Simulation summary

* silicon (space group Fd$\bar{3}$m, No. 227), B substituting for Si at the 90° Shockley partial, Burgers vector 1/6⟨112⟩, line along ⟨110⟩, glide plane (111), core structure: glide set, with the double-period reconstruction, one defect per 15.4 Å of line: r²SCAN distance between B and its closest neighboring atom at the core, charge -1 2.02 Å, Loewdin partial charge of the boron atom at the dislocation core, for overall defect charge -1 -0.81 e, distance from the dislocation core center to the most stable site, q = -1 4.2 Å, percentage excess in Voronoi volume, in the pristine core, at its preferred site in charge state -1 -5.9 %
* tungsten (space group Im$\bar{3}$m, No. 229), 1/2⟨111⟩ screw dislocation with an B interstitial, b = 1/2⟨111⟩, line direction ⟨111⟩, defect spacing of 8.2 Å along the line: GGA-PBEsol d$_{NN}$(B) in the bulk 1.97 Å, Löwdin charge of B in the bulk -0.84 e
* metallic rhodium (space group Fm$\bar{3}$m, No. 225), interstitial boron atom at the 1/2⟨110⟩ edge dislocation, Burgers vector b = 1/2⟨110⟩, ξ = ⟨112⟩, glide on (111), linear defect density of 1 per 9.3 Å: GGA-PBEsol shortest bond length of B at the dislocation core 2.02 Å, Löwdin charge on B at the dislocation core -0.69 e, core-centre distance of the minimum-energy site 5.0 Å, percentage excess in Voronoi volume at its preferred site in the pristine core 5.6 %
* silicon carbide (space group F$\bar{4}$3m, No. 216), boron on a carbon site at an antiphase domain boundary lying on (110), after a lateral shift from the ideal structure, charge state -1: r²SCAN d$_{NN}$(B), site closest to fault plane 1.676 Å, d$_{NN}$(B) far from the fault 1.905 Å
* molybdenum (space group Im$\bar{3}$m, No. 229), interstitial boron atom at the 1/2⟨111⟩ edge dislocation, Burgers vector b = 1/2⟨111⟩, ξ = ⟨112⟩, glide on (110), linear defect density of 1 per 7.7 Å: GGA-PBEsol d$_{NN}$(B) in the bulk 1.99 Å, Löwdin charge of B in the bulk -0.86 e
* germanium (space group Fd$\bar{3}$m, No. 227), B dopant at an Ge lattice site, 1/2⟨110⟩{001} Lomer edge dislocation,, Burgers vector 1/2⟨110⟩, line along ⟨110⟩, glide plane (001), core structure: 5/7 ring, one defect per 16.1 Å of line: r²SCAN (remark: the crystal between the cell's cores is strongly sheared) distance between B and its closest neighboring atom at the core, charge -1 2.06 Å, Loewdin partial charge of the boron atom at the dislocation core, for overall defect charge -1 -0.65 e, distance from the dislocation core center to the most stable site, q = -1 4.5 Å, percentage excess in Voronoi volume, in the pristine core, at its preferred site in charge state -1 -10.7 %
* tantalum metal (space group Im$\bar{3}$m, No. 229), interstitial boron atom at the 1/2⟨111⟩ edge dislocation, Burgers vector b = 1/2⟨111⟩, ξ = ⟨112⟩, glide on (110), linear defect density of 1 per 8.0 Å: GGA-PBEsol shortest bond length of B at the dislocation core 2.26 Å, Löwdin charge on B at the dislocation core -0.80 e, core-centre distance of the minimum-energy site 0.8 Å, percentage excess in Voronoi volume at its preferred site in the pristine core 1.2 %
* copper (space group Fm$\bar{3}$m, No. 225), interstitial boron atom at the 1/2⟨110⟩ edge dislocation, Burgers vector b = 1/2⟨110⟩, ξ = ⟨112⟩, glide on (111), linear defect density of 1 per 8.7 Å: GGA-PBEsol d$_{NN}$(B) in the bulk 1.93 Å, Löwdin charge of B in the bulk -1.51 e